Calculations on ruthenium atoms randomly occupying aluminum lattice sites in RuAl (#221) (defect site fraction 6.1/100 overall, 12% on Al sites, FM initial guess, static ions, mean over x, y and z) with PBEsol + Kubo-Greenwood yield a residual resistivity of one spin channel alone (spin parallel to the starting moments) of 98 μΩ cm and a residual resistivity of one spin channel alone (spin antiparallel to the starting moments) of 90 μΩ cm. With r²SCAN, we obtain for an O vacancy in amorphous Sn-Zn oxide (Sn:Zn = 1:2) (mean over sites) (remark: a learned potential made the glass; not checked against measurements) a lowest single-hop barrier (charge +2, the vacancy moves) of 0.48 eV. Calculations on paired Ta_Hf and N_O substitution at the 180° DW on (100) in polar orthorhombic (Pca21) HfO₂ (tetragonal sense reversed at the wall, polar layers in step, q = 0, defect at (0, 0, 0) and (0.25, -0.25, 0.25) of the non-polar parent cell, 3-fold O, 51 Å²/defect of wall) with LDA on r²SCAN+rVV10 geometries (remark: not checked against measurements; the wall slides freely from some places) yield a binding energy to the wall (positive if they attract) of 0.073 eV. Calculations on F⁻-mediated splitting of SiHF₂-GeH₃ (SiGe model cluster) at its Si–Ge bond under aqueous conditions (microsolvated by 3 extra waters, 1 mol/L etchant, associative route) with r²SCAN-D4/SMD//B3LYP-D4 (remark: this method missed its lab check; the change with temperature is unreliable; ωB97M-V's barriers for Ge and SiGe are far above those from measured etch rates) yield a log10 of the Eyring rate per bond in s⁻¹ (80 °C, 1 mol/L of etchant) of 6.6.